Computed values

HISS gives an O vacancy near the interface of amorphous Al2O3 on β-Ga2O3(-201) (6.0 Å into the β-Ga2O3 from interface 2, at a site bonded to 4 Ga) (remark: one site in one model; the same calculation in HSE06 missed its lab check) a (+2/0) trap energy level above the β-Ga$_2$O$_3$ valence band (E$_T$ − E$_V$) of 4.18 eV.
HSE06 hybrid DFT predicts that $\mathrm{Co_{i}}$ in wurtzite CdSe (P6$_3$mc, #186) (remark: a lower state may be missing; this method missed its lab check on levels) has a zero-phonon line (ZPL) for electron capture at q = +2 of 0.85 eV, an E$_{rel}$ (e⁻ capture at q = +2) of 0.32 eV, an emission peak energy for radiative electron capture in charge state +2 of 0.53 eV and a PL band width W(300 K) for electron capture by the +2 state of 0.31 eV.
r²SCAN + T-matrix and Boltzmann transport gives $\mathrm{Fe_{In}}$ in cubic In$_2$O$_3$ (neutral defect with 5 unpaired electrons at the In(S$_6$) site) (remark: this method missed its lab check; leaves out scattering by the defect's spin or reorientation) a defect concentration at which κ$_{latt}$(300 K) is 10% below its defect-free value of 4e+20 cm⁻³.
r²SCAN with semicore states gives a Ga atom (bonded to 4 O at 1.82 to 1.89 Å) (the 3rd highest in coupling of 3 such) in amorphous InGaZnO$_4$ cooled from the melt at 270 K/ps (pristine, quenched model 6) (remark: such values missed their lab check; a learned potential made the glass) a ⁷¹Ga quadrupole coupling C_Q (eQV_zz/h) of 11.9 MHz.
DFT-LDA predicts that wurtzite AlN with 16.7% Ca and 16.7% Zr on the cation sublattice ((0001) growth plane, -2% biaxial strain, one quasi-random Al$_{32}$Ca$_8$Zr$_8$N$_{48}$ simulation cell, free of domain walls) (remark: not checked against measurements) has an e33 of 1.56 C/m², an e31 of -0.89 C/m², an e15 of -0.54 C/m² and a clamped-film piezoelectric coefficient e$_{31}$,f of -1.70 C/m².
HSE06 on r²SCAN geometries predicts that an O atom (bonded to 3 Ga; 3.34 Å from the defect) at an O vacancy holding two H (charge +2; as one H on metal and a hydroxyl; the missing O was bonded to 1 In and 2 Ga; nearest metals In at 2.0 Å, Ga at 2.2 Å, Ga at 2.2 Å, Ga at 3.2 Å and In at 3.3 Å) in amorphous indium gallium oxide with an atomic In:Ga ratio of 1:1 (remark: such values missed their lab check; a learned potential made the glass; the structure isn't a minimum in HSE06) has an oxygen-17 quadrupolar coupling C_Q of 6.21 MHz.
r²SCAN on HSE06 geometries gives Ga on Hf's site in HfZrO4 (Pc) (polar orthorhombic phase, Hf and Zr in alternate (001) planes, charge -2, spin 1/2, about C1 symmetry) (remark: this charge is never the stable one) a net spin magnetization summed over all Ga sites of 0.48 electrons, a net spin magnetization summed over all Hf sites of 0.04 electrons, a net spin magnetization summed over all O sites of 0.38 electrons and a net spin magnetization summed over all Zr sites of 0.10 electrons.
rev-vdW-DF2 with HSE06 band edges gives interstitial Ru in 4H-SiC (P63mc) (with the pure elements as reservoirs) (remark: a lower state may be missing; not checked against measurements) a formation energy (E$_F$ = E$_g$/2) of 7.35 eV and a stable charge state q at midgap E$_F$ of 2 e.
HSE06 hybrid DFT predicts that $\mathrm{Sc_{Zr}}$ in tetragonal ZrO$_2$ (P4$_2$/nmc, #137) (Δμ$_i$ = 0 for all elements, relative to the elemental phases) (remark: a hybrid suits this metal reservoir poorly; not checked against measurements) has a formation energy (E$_F$ = E$_g$/2) of 0.90 eV, a stable charge state q at midgap E$_F$ of -1 e, an energy of formation for net charge +1 with the electron chemical potential at the VBM of 0.68 eV and an energy of formation for net charge -1 with the electron chemical potential at the VBM of 3.76 eV.
harmonic transition-state theory on r²SCAN+rVV10//rev-vdW-DF2 gives the dissociation of adsorbed OOH into adsorbed O$_2$ and H on Rh(111) (remark: the same calculation in rev-vdW-DF2 missed its lab check on barriers; the barrier may be far too high, as the path may not begin at the reactant's lowest pose; only an estimate, as no saddle converged; the slab's lower magnetic state isn't used) a common logarithm of the rate constant of the back reaction in s⁻¹ per site, at 300 °C and unit coverages of 5.9.
detailed balance with unit sticking on optB88-vdW//rev-vdW-DF2 predicts that the Al(C$_2$H$_5$)$_2$(acetylacetonato) adsorbate on Al/Sc-terminated Al$_3$Sc(111) (acac: acetylacetonate) (remark: the same calculation in rev-vdW-DF2 missed its lab check on binding energies) has a log10(k$_d$/s⁻¹) for desorption at 200 °C of 3.7, a log10(k$_d$/s⁻¹) for desorption at 300 °C of 6.5 and a log10(k$_d$/s⁻¹) for desorption at 400 °C of 8.5.
transition-state theory on rev-vdW-DF2//r²SCAN+rVV10 gives the reaction Mo(C6H6)2 → Mo(C6H6)* + C6H6 at a full inhibitor layer of acetic acid (bound by AcOH + NH2* → C2H3O2* + NH3; 4.3 per nm²), less one molecule per cell, on amorphous Si$_3$N$_4$, surface groups: 4.3 NH$_2$/nm² + 4.3 NH/nm² (surface cell area 1.16 nm², p = 10 Pa) (remark: not checked against measurements; a structure isn't fully relaxed; its edge-sharing tetrahedra may be unusually reactive; one patch of a glass that a learned potential made; the slab has a lower form; with estimated vibrations) a log10 of the site-normalized net reaction rate in s⁻¹ at 150 °C, with competing channels neglected of -10.5, a log10 of the site-normalized net reaction rate in s⁻¹ at 250 °C, with competing channels neglected of -8.0 and a log10 of the site-normalized net reaction rate in s⁻¹ at 350 °C, with competing channels neglected of -6.3.
harmonic transition-state theory on optB88-vdW//rev-vdW-DF2 gives the reaction Ru(Me-amd)2(CO)2* → Ru(CH3NC(CH3)NCH2)(Me-amd)(CO)2* + H* on Ru(0001) precovered with 5.0 O per nm² (1.59 nm² cell, Me-amd: N,N'-dimethylacetamidinate) (remark: the same calculation in rev-vdW-DF2 missed its lab check on clean surfaces' barriers; may be too fast, as any rise to the separated fragments isn't counted) a log10 of the forward rate constant in s⁻¹ at 200 °C of 5.4, a log10 of the forward rate constant in s⁻¹ at 300 °C of 6.8, a log10 of the forward rate constant in s⁻¹ at 400 °C of 7.7 and a common logarithm of the reaction probability per surface collision from the gas phase at 300 °C, layer blocking not included of 0.0.
ωB97X-D3(BJ) gives the gas-phase reaction SiCl(CH3)3 + cyclo[NHSiH2NHSiH2] → Si(CH3)3(cyclo[NSiH2NHSiH2]) + HCl (second reactant: a molecular model of a silazane ring of two Si; surface modeled: silicon nitride) a Si-N bond length in the first product (bond formed by the reaction) of 1.73 Å, a Mayer bond index for the Si-N bond formed in the first product of 1.06, a Hirshfeld partial charge on Si at the reaction center of the first product of 0.43 e, a d(H–Cl) of the new bond in the second product of 1.28 Å and a MBO of the newly formed H–Cl bond in product 2 of 0.99.
B2GP-PLYP-D3(BJ)//ωB97X-D3(BJ) gives the reaction BOCl(g) + e⁻ → BCl⁺(g) + O⁻(g) + e⁻ (remark: not checked against measurements) a thermodynamic threshold energy at 0 K of 16.64 eV.
DD-r²SCAN predicts that $\mathrm{Be_{Si}}$ in Si (spin magnetic moments of 1 and 0 μB in charge states -1 and -2, respectively) (remark: such values missed their lab check) has a vertical emission energy for radiative electron capture at charge state -1 of 0.58 eV and a vertical optical ionization energy, hole to the valence band, initial charge state -1 of 0.57 eV.
RPBE on r²SCAN geometries gives Ru-site Cu in amorphous Ru$_{50}$Ti$_{50}$ (unweighted average over sites) (remark: not checked against measurements; a learned potential made the glass; sites were chosen for an easy hop of the host's atom) a vacancy binding energy, E$_b$, with a neighbouring Ru vacancy (positive if attractive) of -0.15 eV and a migration barrier into a neighboring Ru vacancy of 0.41 eV.
r²SCAN+rVV10 on rescaled r²SCAN geometries gives the bound vacancy–sulfur pair in cubic Pd (Fm-3m, #225) (exposed to H$_2$S and H$_2$ at 1 bar each, equilibrium vacancy population, compound formation suppressed) (remark: not checked against measurements; run without spin, though r2SCAN would give the crystal moments; beyond the dilute limit, so only a formal value) a log₁₀ c$_{eq}$ (dissolved S atoms per host atom, T = 100 °C) of -1.9, a log₁₀ c$_{eq}$ (dissolved S atoms per host atom, T = 400 °C) of -1.6 and a log₁₀ c$_{eq}$ (dissolved S atoms per host atom, T = 800 °C) of -1.3.
rev-vdW-DF2 on r²SCAN+rVV10 geometries predicts that one Ti atom on free-standing graphene with a single C vacancy, at 2% biaxial tension (remark: the same calculation in r2SCAN+rVV10 missed its lab check) has an E$_{sheet}$ + E$_{free}$ atom − E$_{sheet}$+atom at the most stable site of 8.77 eV, an energy at the penetration transition state, referenced to the free atom of -5.19 eV, a ΔE$_{min}$ (ref. adatom on pristine sheet) of -6.79 eV and an energy change from an adatom on the pristine sheet to the transition state for crossing the sheet of -3.21 eV.
HSE06 hybrid DFT gives interstitial O near the interfaces of the HfO$_2$/SiO$_2$ stack on Si(001) (1.1 Å into the amorphous SiO2 from interface 1, the upper (001) face of Si against SiO2, bonded to 2 Si at charge 0, bonded to 2 Si at charge -2, Fermi level at the VBM of Si, against O2 molecules) (remark: one site in one model; the defect moves or rebonds away from this site; not converged with the cell's size; its depth differs with its charge; not checked against measurements) a defect formation energy E$_f$ for q = -2 of -1.73 eV.
r²SCAN (VASP) predicts that Mg_Ga at the ISF on the (111) plane in cubic GaP (F-43m, #216) (net charge -1, measured from its energy in the bulk on whichever side of the polar fault is lower in energy) (remark: not checked against measurements; uncertain by about 0.005 eV from the potential step across the fault) has a site energy at 0.4 Å from the fault center toward the cation face (hexagonal stacking) of -0.051 eV, a segregation energy E$_{seg}$ (negative if favourable) in locally hexagonal stacking, 2.8 Å from the fault centre on the anion-face side of -0.025 eV, a site energy at 3.6 Å from the fault center toward the cation face (cubic stacking) of -0.022 eV, a site energy E$_{site}$ in cubic (ABC) stacking at a distance of 5.9 Å from the central plane of the fault in the anion-face direction of 0.005 eV and a site energy at 9.9 Å from the fault center toward the cation face (cubic stacking) of -0.001 eV.
PBEsol ΔSCF on r²SCAN+rVV10 geometries predicts that an O atom (in CO; bonded to C) of reacted Mo(CO)6 (split into C5MoO5 (on Co) and CO (on Co)) on clean Co(0001) (adsorbate coverage of 1.19 per nm²) (remark: not checked against measurements; other products may be lower) has an O 1s XPS chemical shift (work function of the adsorbate-free surface added) from O bound to C in gas-phase molybdenum hexacarbonyl of -3.91 eV.
B2GP-PLYP-D3(BJ)//ωB97X-D3(BJ) predicts that e + GeBrI$_2$ → I + GeBrI+ + 2e (dissociative ionization, gas phase) (remark: not checked against measurements) has a thermodynamic threshold energy at 0 K of 10.22 eV.
PW6B95-D3(BJ)//ωB97X-D3(BJ) predicts that the reactant complex of the gas-phase protolysis Cu(Me-amd) + HCl → CuCl + HMe-amd (singlet; HMe-amd: N,N'-dimethylacetamidine, Me-amd: N,N'-dimethylacetamidinate) (remark: not checked against measurements) has an enthalpy relative to the separated reactants at 298 K of -54.2 kJ/mol.
HSE06 on r²SCAN geometries gives an O atom (bonded to 2 In and 1 Ga; 3.45 Å from the defect) at an O vacancy holding two H (charge +2; as one H on metal and a hydroxyl; the missing O was bonded to 2 In, 1 Ga and 1 Zn; nearest metals Ga at 1.7 Å, In at 2.2 Å, Zn at 2.6 Å, In at 2.7 Å and Ga at 3.7 Å) in a-In–Ga–Zn–O with cation ratio In:Ga:Zn = 1:3:2 (remark: such values missed their lab check; a learned potential made the glass) an oxygen-17 quadrupolar coupling C_Q of 4.89 MHz.
ωB97M-V//ωB97X-D3(BJ) gives gaseous SiMe(OEt) (name: ethoxo(methyl)silicon) a positive-ion energy change on relaxing from the neutral's geometry of -0.48 eV.
CCSD(T)//ωB97X-D3(BJ) predicts that the reaction NFBr(g) + e⁻ → NF⁺(g) + Br⁻(g) + e⁻ (remark: not checked against measurements) has a thermodynamic threshold energy at 0 K of 10.35 eV.
RPBE//rev-vdW-DF2 predicts that SiHF$_3$* on Si-terminated TaSi$_2$(10-12) (remark: the same calculation in rev-vdW-DF2 missed its lab check; some starts fell apart, so it may be short-lived) has a ΔE$_{ads}$ (negative for stable adsorption) of 0.07 eV and an E$_f$ [HF(g)/SiH$_4$(g)/H$_2$(g) reference] of -3.45 eV.
HISS gives a near-interface Si dangling bond with one Ge and two Si back-bonds at SiO$_2$-covered Si$_{0.5}$Ge$_{0.5}$(001) strained to Si (0.8 Å into the Si0.5Ge0.5 from interface 2, total charge 0, reaction: Si• + H2 → Si-H + H) (remark: one path at one site in one model; the released atom ends up bonded, not free; the same calculation in HSE06 missed its lab check) a relative energy of the initial state (zero: separated neutral dangling bond and H$_2$ gas molecule) of 0.26 eV, a TS energy referenced to the separated reactants, neutral dangling bond and gas-phase H$_2$ of 1.41 eV and a reaction energy from isolated reactants to isolated products of 1.08 eV.
transition-state theory on PBE0-D3(BJ) gives the gas-phase reaction TeH(OH) → Te + H2O (remark: not checked against measurements; the products need a change of spin) a log10 of the HPL rate constant k∞ in s⁻¹ at 200 °C of -5.5, a log10 of the HPL rate constant k∞ in s⁻¹ at 300 °C of -2.2 and a log10 of the HPL rate constant k∞ in s⁻¹ at 400 °C of 0.1.
r²SCAN with HSE06 band edges predicts that $\mathrm{Zn_{Sr}}$ in tausonite (TiSrO$_3$) has a lowest thermodynamically stable charge state of 0.00 e.
PBE0-D3(BJ)//ωB97X-D3(BJ) gives the product complex of the gas-phase protolysis WH2Cp2 + N2H4 → WH2(NH2NH)Cp + CpH (singlet) (remark: not checked against measurements) an enthalpy relative to the separated reactants at 298 K of 60.2 kJ/mol.